Computed values

According to MS0, Rb2ThCl4IBr [Cm] (remark: doubtful) has a harmonic mean of the directional hole effective masses of 4.915 mₑ.

According to PBEsol, Ba4As2HBr [R-3m, rhombohedral] (-1.5% (0001) biaxial strain) (remark: doubtful) has an average high-frequency dielectric constant of 7.154 and a n_avg (long-wavelength limit, mean over directions) of 2.675.

At the PBEsol+D3 level, AlTe (aluminum monotelluride) [R-3m, rhombohedral] (-0.75% (0001) biaxial strain) shows a strain energy Es of 1.012 meV atom⁻¹ and an average in-plane stress (σxx + σyy)/2 (tensile > 0) of -0.633 GPa.

According to PET-OMat-S (machine-learned potential), GaScMg [P6_3/mmc, hexagonal] (remark: without LO-TO splitting) has a highest optical phonon frequency at Γ of 322 cm-1.

According to PET-OMAD-S (machine-learned potential), ScZr2AgCu2Al3 [Amm2] has an isotropic shear modulus μ (Hill approximation) of 54.75 GPa, a polycrystalline Young's modulus (Hill) of 140.5 GPa, a ν_VRH of 0.283, a longitudinal sound speed in the polycrystalline material of 5.536 km/s, an aggregate shear-wave velocity VS of 3.045 km/s and a ΘD (elastic) of 393.2 K.

At the LDA level, PdTlKClBr3 [Pm, monoclinic] shows a mean atomic volume of 29 Å³/atom.

At the HSE06 level, NiPt2Zr [P4/mmm, tetragonal] (remark: without LO-TO splitting) shows a highest optical phonon frequency at Γ of 197 cm-1.

According to MACE-MPA-0 (machine-learned potential), AgAuTi4 [P4/mmm, tetragonal] (remark: without LO-TO splitting) has a highest optical phonon frequency at Γ of 285 cm-1.